IrPZr2(010) surface (P21/m), thickness t = 3.8 Å by r²SCAN -> specific surface energy 1.93 J/m²
YC3O6H3 (R3m), neutral C vacancy, 26-atom cell, from the pure elements by WC (remark: doubtful: it includes the strain energy of another functional's geometry) -> ΔEf 4.75 eV
PdTa5(010) surface (Cmmm), thickness t = 6.7 Å by r²SCAN -> computed E_gap 0.00 eV
Heusler Co2FeGe (Fm-3m) by LAK -> mean atomic volume 12.1 Å3/atom